DFT results

We ran r2SCAN+rVV10 on W3TeSe8 (R-3m) (remark: doubtful: the cell and its end members may not have kept one structure) and found that its energy of mixing from TeSe2 and WSe2 in the R-3m structure is 182.3 meV/atom.